Calculated properties

HfOF2 in amorphous form, ligand transfer F* + AlCl(CH3)2 → Cl* + AlF(CH3)2, which hands Cl to a top Hf atom (originally bonded to 6 F), 1.39 nm² supercell; r2SCAN+rVV10 (remark: one site of one small amorphous model); product-state length of the new Cl-Hf bond 2.30 Å